Ta3Nb5P8 (space group Cm), C substituting for P (site 4 of 8), 1 in 16 | DFT (r2SCAN) | density of states within about 0.4 eV of the Fermi energy 0.295 states/eV per atom